r2SCAN+rVV10 run on SnSbTe [R-3m] finished: bulk modulus = 20 GPa
r2SCAN+rVV10 run on monoclinic BiAl₃O₆ [C2/m] finished: density = 5.50 g/cm³, energy above competing phases = 35 meV/atom, cohesive energy = 5.93 eV/atom
hybrid DFT (HSE06) run on V6SiO8 [P63mc] finished: magnetic moment = 0.00 μB/atom
r2SCAN+U+rVV10 run on monoclinic ZnNiSb₂O₅ [P2₁/c] finished: magnetic moment = 0.00 μB/atom
DFT (r2SCAN) run on tetragonal Zr₂SnO₂ [I4/mmm], (103) surface finished: work function = 3.90 eV
DFT (PBEsol) run on tetragonal Ti₇Co₃Zn₂C₇ [P4/mmm] (remark: the magnetic order is undecided) finished: magnetic moment = 0.00 μB/atom
PET-OMat, harmonic, on a structure that the potential relaxed and DFT didn't run on rhombohedral Co₄Si₃ [R-3] finished: lowest optical phonon at Γ (negative if imaginary) by a learned potential = 124 cm⁻¹, highest phonon at Γ without the LO shift by a learned potential = 417 cm⁻¹, lowest phonon among the waves that double the cell (negative if imaginary) by a learned potential = 74 cm⁻¹, most imaginary phonon (negative, or 0 if there is none) by a learned potential = 0 cm⁻¹, top of the phonon spectrum by a learned potential = 417 cm⁻¹, mean phonon frequency by a learned potential = 256 cm⁻¹
r2SCAN+rVV10 run on OsSbTe [P21/c] finished: computed band gap = 1.14 eV
r2SCAN+U run on monoclinic CaCuGe₂O₆ [C2/c] (remark: not an altermagnet) finished: spin polarisation of a current along its best direction = 0.00 %, largest altermagnetic splitting = 0.00 eV, mean altermagnetic splitting = 0.000 eV
revTPSS run on orthorhombic Fe₃CoB₂ [Cmmm] finished: magnetic moment = 1.14 μB/atom
DFT (r2SCAN) run on CoSn3 [I41/acd] finished: magnetic moment = 0.00 μB/atom
DFT (r2SCAN) run on hexagonal Ni₂VGe [P6₃/mmc], (11-20) surface finished: surface energy = 1.93 J/m2
r2SCAN+U run on rhombohedral Mn₃PdF₈ [R-3], (0001) surface finished: ionization potential = 6.76 eV
AFQMC on cohesion (against r2SCAN) run on tetragonal LiAl(SeO₄)₂ [P-4] finished: correction by AFQMC to the cohesive energy = 0.00 eV per atom
r2SCAN+U run on triclinic VOF [P-1] finished: bulk modulus = 169 GPa
DFT (r2SCAN) run on Ca2TiO4 [Pnma], no spin finished: density = 3.08 g/cm³, cohesive energy = 6.27 eV/atom
r2SCAN+rVV10 run on monoclinic Pb₃Se₄ [C2/m] finished: volume = 29.9 Å³/atom
DFT (r2SCAN) run on hexagonal La₂Be₂GeSi [P-6m2] finished: volume = 20.8 Å³/atom
r2SCAN+U run on tetragonal Ti₃SiO₈ [P-42₁m] finished: volume = 9.8 Å³/atom
DFT (r2SCAN) run on tetragonal TmMn₂Si₂C [P4/mmm] finished: volume = 13.4 Å³/atom
DFT (r2SCAN) run on U4Co3Ni [P-4m2], (113) surface finished: work function = 3.56 eV
r2SCAN+rVV10 run on CsCl-type RbBr [Pm-3m] finished: shear modulus = 12 GPa, Young's modulus = 30 GPa [experiment: RbBr (Fm-3m): Young's modulus 17 GPa (polycrystal, 298 K); RbBr (rock salt, Fm-3m): shear modulus 6.46 GPa (single crystal, 300 K, Hill average of measured single-crystal constants, ultrasonic pulse)]
DFT (r2SCAN) run on mattagamite (CoTe₂) finished: formation energy = -0.17 eV/atom [experiment: formation enthalpy -19.5 kcal/mol (measured at 603-723 K, corrected to 298 K with estimated heat capacity change, emf cell)]
DFT (r2SCAN) run on Co2Pd3Zn4 [P4/nmm] (remark: the magnetic order is undecided) finished: largest atomic moment = 2.11 μB, magnetisation = 0.36 T, size of the spin polarisation at Fermi level = 40 %, lead of parallel spins over the best other order = 0.0 meV per magnetic atom